{"formula": "bixbyite In2O3", "sg": "Ia-3, No. 206", "case": "Ta-on-In substitution (TaIn), In site with C2 symmetry, charge state +2", "xc": "r²SCAN", "distance from Ta to O (the 2 nearest O) [Å]": 1.96, "stretching force constant between Ta and O (the 2 nearest O) [eV/Å²]": 11.0, "distance from Ta to O (the 3rd to 4th nearest O) [Å]": 1.97, "stretching force constant between Ta and O (the 3rd to 4th nearest O) [eV/Å²]": 10.4, "distance from Ta to O (the 5th to 6th nearest O) [Å]": 2.13, "stretching force constant between Ta and O (the 5th to 6th nearest O) [eV/Å²]": 2.8}
{"formula": "SiCl(CH3)3* dissociation to Si(CH3)3* + Cl* at the (0001) surface of cobalt", "xc": "r²SCAN+rVV10//rev-vdW-DF2", "remark": "not checked against measurements", "reaction energy (each species adsorbed separately) [eV]": -1.02}
{"formula": "Si(100)(2×1) with 0.5 ML NH2 and 0.5 ML H paired on each dimer, with NH2 confined to one side of the row", "case": "Cl atom (bonded to Si; Cl-Si 2.08 Å) of intact adsorbed SiH2Cl2, surface coverage 0.85 nm⁻²", "xc": "PBEsol ΔSCF on r²SCAN+rVV10 geometries", "remark": "its lab check passed, but had no case like this; at best metastable, as a reacted form is lower", "core-level Cl 2p3/2 binding energy (from the vacuum level of the adsorbate-free surface, calibrated to one measured line) [eV]": 203.76}
{"formula": "Ge–O hydrolysis (cluster: GeCl2(OH)-OGeH3, model for: GeO2, reagent and solvent: water)", "case": "neat H₂O, associative path, 3 added explicit H₂O", "xc": "LC-ωPBE-D3(BJ)/SMD//B3LYP-D4", "remark": "this method missed its lab check; the change with temperature is unreliable", "log10 of the Eyring rate per bond in s⁻¹ (80 °C, in pure water)": 6.6, "log10 of the Eyring rate per bond in s⁻¹ (160 °C, in pure water)": 6.3}
{"formula": "bond scission in a free BCl(NH2) molecule to form BCl and NH2", "xc": "CCSD(T)//ωB97X-D3(BJ)", "remark": "not checked against measurements", "bond dissociation energy at 0 K [eV]": 3.90}
{"formula": "short-circuited Pt/o-ZrO2/Pt heterostructure (polar Pca2_1 phase, all layers (111)-oriented)", "case": "6-cation-layer monodomain film, abrupt interfaces, face-centered cubic platinum strained to match, cubic fluorite as the polarization reference", "xc": "PBEsol on r²SCAN+rVV10 geometries", "remark": "the same calculation in HSE06 missed its lab check", "electron barrier (interface that the polarization points away from) [eV]": 1.98, "electron barrier (interface that the polarization points toward) [eV]": 1.90, "hole barrier (interface that the polarization points away from) [eV]": 1.84, "hole barrier (interface that the polarization points toward) [eV]": 1.92}
{"formula": "CuAl", "sg": "C2/m", "case": "stoichiometric crystal, cell with β = 125°", "xc": "r²SCAN + transition-state theory with r²SCAN vibrations", "remark": "this method missed its lab check on diffusion in compounds; leaves out a mechanism that could be faster; a lower path may exist", "Arrhenius activation energy at 300 °C of the net-transport (not tracer) diffusivity of whole formula units (along c) [eV]": 2.02, "log10 of the net-transport (not tracer) diffusivity of whole formula units in cm²/s at 100 °C (along c)": -27.6, "log10 of the net-transport (not tracer) diffusivity of whole formula units in cm²/s at 300 °C (along c)": -18.1, "log10 of the net-transport (not tracer) diffusivity of whole formula units in cm²/s at 400 °C (along c)": -15.5, "prefactor of the net-transport (not tracer) diffusivity of whole formula units (along c) [cm²/s]": 0.5, "activation volume of the net-transport (not tracer) diffusivity of whole formula units (along c) [atomic volumes]": 0.52}
{"formula": "Cu(111) (clean surface)", "case": "full inhibitor layer of hexanethiol (bound by HexSH → C6H13S* + ½ H2), 1.48 nm² periodic slab, molecular surface concentration 6.1 nm⁻²", "xc": "r²SCAN+rVV10", "work function [eV]": 2.95}
{"formula": "Cu adatom at a close-packed Ta(110) step", "xc": "transition-state theory on RPBE with PBEsol's prefactor", "remark": "the same calculation in r2SCAN+rVV10 missed its lab check on barriers", "rate per path of hopping along the step's foot (25 °C) [s⁻¹]": 1.3e+07, "rate per path of hopping along the step's foot (100 °C) [s⁻¹]": 1.5e+08, "rate per path of hopping along the step's foot (250 °C) [s⁻¹]": 2.5e+09, "rate per path of hopping along the step's foot (400 °C) [s⁻¹]": 1.2e+10}
{"formula": "amorphous In-Ga-Zn oxide (In:Ga:Zn = 10:1:1)", "case": "O atom (bonded to 4 In; 3.13 Å from the defect) at an O vacancy (charge 0; the missing O was bonded to 4 In; nearest metals In at 1.9 Å, In at 2.1 Å, In at 2.3 Å, In at 2.3 Å and In at 3.4 Å)", "xc": "r²SCAN", "remark": "not checked against measurements; a learned potential made the glass; with the core hole its sign may differ", "initial-state O 1s binding-energy shift (relative to its element's mean in the defect-free film) [eV]": 0.46, "initial-state O 1s binding-energy shift (relative to the same atom without the defect) [eV]": 0.07}
{"formula": "amorphous Al2O3 with 7.2 OH/nm²", "case": "Mo(CO)6 adsorbed on a full inhibitor layer of 1,3-dimethylimidazol-2-ylidene (bound by IMe → IMe*; 0.9 per nm²), 1.11 nm² periodic slab model", "xc": "optB88-vdW//r²SCAN+rVV10", "remark": "not checked against measurements; one patch of a glass that a learned potential made; the slab has a lower form", "molecular adsorption energy (negative if bound) [eV]": -1.00}
{"formula": "the reaction Ru(CH2CHCHCH2)(PhEt)* → Ru(CH2CHCHCH2)* + PhEt* on Ru(10-15)", "case": "PhEt: ethylbenzene", "xc": "harmonic transition-state theory on RPBE//rev-vdW-DF2", "remark": "the path may rise further; only an estimate, as no saddle converged", "log10 of the forward rate constant in s⁻¹ (200 °C)": 11.1, "log10 of the forward rate constant in s⁻¹ (300 °C)": 11.3, "log10 of the forward rate constant in s⁻¹ (400 °C)": 11.4, "log10 of the backward rate constant in s⁻¹ (300 °C, per site at unit coverages)": -1.5, "log10 of the reaction probability per collision from the gas (300 °C)": 0.0}
{"formula": "polar orthorhombic (Pca21) ZrO2 with Si on 3.12% of the cation sites", "case": "stress-free, one Zr31SiO64 SQS, homogeneous ferroelectric reversal, oxygen shifting across the cation planes via the Pbcm phase", "xc": "r²SCAN+rVV10", "remark": "not checked against measurements", "switching barrier [meV per formula unit]": 142.6, "energy of the reversed state relative to the start, with the dopants left in place [meV per formula unit]": 0.1, "spontaneous polarization (half the charge switched along c) [μC/cm²]": 72.6}
{"formula": "phosphosilicate glass with one P to eight Si (modelled as Si32P4O74)", "case": "reaction Si-O + HF → Si-F + H-O of one molecule with one Si-O bond, at the bond with the lowest transition state found", "xc": "rev-vdW-DF2 on r²SCAN+rVV10 geometries", "remark": "barely checked against measurements; the glass is a bond-switching model; probably about 0.2 eV too low, to judge by coupled cluster on molecules; the molecule may have easier ways to react", "activation barrier (from the molecule's lowest state beside the bond) [eV]": 0.86}
{"formula": "AlN(0001) with a mixed termination of 75% Al–NH2 and 25% Al–NH3, after Cl replaces 3.0 × 10¹⁴ NH2 per cm²", "case": "in-plane supercell area: 1.00 nm2", "xc": "HSE06//r²SCAN+rVV10", "remark": "the polar slab has an unscreened field", "shift of the vacuum level from the unmodified surface (against the potential deep in the slab) [eV]": 0.99}
{"formula": "the reaction Ta(NH)F3* → TaF3* + NH* on N-terminated ε-TaN(10-11)", "xc": "harmonic transition-state theory on optB88-vdW//rev-vdW-DF2", "remark": "the same calculation in rev-vdW-DF2 missed its lab check on barriers; the saddle has no imaginary mode on a rigid slab", "log10 of the forward rate constant in s⁻¹ (200 °C)": 5.7, "log10 of the forward rate constant in s⁻¹ (300 °C)": 7.0, "log10 of the forward rate constant in s⁻¹ (400 °C)": 7.8, "log10 of the backward rate constant in s⁻¹ (300 °C, per site at unit coverages)": 8.1}
{"formula": "RhH(PF3)2(ads) → RhH(PF3)(ads) + PF3(ads) on mixed-terminated (Al/Rh) RhAl(110)", "xc": "RPBE//rev-vdW-DF2", "remark": "this method puts whole depositions too far uphill", "reaction energy (each species adsorbed separately) [eV]": -0.42}
{"formula": "the aqueous cleavage of the Si-Si bond of Si(OH)-Si at a corner of a ten-atom cage cut from silicon and capped with H, as on a (111) face (a cluster model of silicon) by water", "case": "3 further explicit waters, in pure water, associative path", "xc": "ωB97M-V/C-PCM//B3LYP-D4", "remark": "this method missed its lab check; the change with temperature is unreliable", "log10 of the Eyring rate per bond in s⁻¹ (80 °C, in pure water)": -5.3, "log10 of the Eyring rate per bond in s⁻¹ (160 °C, in pure water)": -3.6}
{"formula": "CHCHCHCHCHO on Ni(111)", "xc": "rev-vdW-DF2", "net Bader charge on the adsorbate [e]": -0.96, "work function change on adsorption (one adsorbate per 0.85 nm²) [eV]": -0.92, "highest harmonic wavenumber of the adsorbate [cm-1]": 3013}
{"formula": "bare TiN(100)", "case": "ordered monolayer of the phosphonic acid C12H27O3P (R-PO(OH)2 → RPO3* + H2, R = dodecyl), 4.48 molecules per nm², 2 per cell", "xc": "rev-vdW-DF2", "remark": "this kind of calculation missed its lab check", "monolayer thickness (from the uncoated surface's top atom to the molecules', not counting H) [Å]": 14.9}
{"formula": "non-crystalline RuO2 skin on Ru(0001) carrying 3.8 OH groups per nm² (native oxide of ruthenium, modelled)", "case": "reaction O-H* + MoF6 → O-MoF5* + HF, 1.57 nm² periodic slab model", "xc": "RPBE//r²SCAN+rVV10", "remark": "not checked against measurements; a structure isn't fully relaxed; its electronic state is in doubt; one patch of a glass that a learned potential made; the reference surface relaxed to a lower form", "reaction energy (from the separated reactants to the adsorbed products) [eV]": 0.30, "reaction energy (from the separated reactants to the separated products) [eV]": 0.59}
{"formula": "loss of a C atom from CCO* to the Mo(111) surface, leaving CO* + C*", "xc": "optB88-vdW//rev-vdW-DF2", "remark": "not checked against measurements", "reaction energy (each species adsorbed separately) [eV]": 0.54}
{"formula": "β-Si3N4(0001) with 6.0 OH and 6.0 NH per nm²", "case": "reaction O-H* + Hf(NEtMe)4 → O-Hf(NEtMe)3* + HNEtMe (Hf(NEtMe)4 = tetrakis(ethylmethylamido)hafnium), 1.50 nm² cell", "xc": "r²SCAN+rVV10", "remark": "the slab has a lower form", "length of the new Hf-O bond in the product [Å]": 2.02}
{"formula": "gas-phase ligand-exchange reaction Nb(CH3)3Cl2 + SiH2Cl2 → Nb(CH3)2Cl3 + SiH2ClCH3", "xc": "r²SCAN-D4//ωB97X-D3(BJ)", "remark": "not checked against measurements", "activation enthalpy at 298 K (from separated reactants, singlet path) [kJ/mol]": 141.1}